Simulation summary

Formula	Symmetry	Functional	Remark	Result
Ga3AlIn2Sb3As3	P1	TASK	-	hole mass (harmonic mean over directions) 0.115 m_e; median energy of the optical transitions 4.342 eV
RbAgAu2Se2	C2/m	SG4	-	hole mass (harmonic mean over directions) 0.413 m_e; shear modulus (Hill average) 7.46 GPa; Young's modulus (Hill average) 18.62 GPa; highest zone-centre vibration of the computed cell 254.7 cm⁻¹; energy of mixing from RbAg3Se2 and RbAu3Se2 in the P-3m1 structure -13.77 meV/atom; Poisson's ratio (Hill average) 0.247
Bi2Ti2O7	C2/m	vdW-DF3-opt2	-	hole mass (harmonic mean over directions) 2.502 m_e
In3GaAl2AsP5	Cm	SCAN+rVV10	-	hole mass (harmonic mean over directions) 0.239 m_e
Ag2ZrCl6	R-3	DFT (r2SCAN)	doubtful	hole mass (harmonic mean over directions) 2.186 m_e
Cr2AsPS8	Cm	SCAN+rVV10	-	hole mass (harmonic mean over directions) 1.204 m_e; largest spin moment on one atom 2.907 μB
InGa2B2P5	R3m	DFT (r2SCAN)	-	hole mass (harmonic mean over directions) 0.329 m_e
Cs2CaCl2I2	I4/mmm	r²SCAN+D4	-	hole mass (harmonic mean over directions) 1.279 m_e
InAsS2Se2	C2	DFT (r2SCAN)	-	hole mass (harmonic mean over directions) 0.839 m_e
ordered RbI0.25Cl1.75	Amm2	DFT-LDA	doubtful	hole mass (harmonic mean over directions) 1.158 m_e
CsLiSeO4	F-43m	DFT (PBEsol)	doubtful	hole mass (harmonic mean over directions) 2.733 m_e
KLiRhF6	P312	DFT (r2SCAN)	doubtful	hole mass (harmonic mean over directions) 7.464 m_e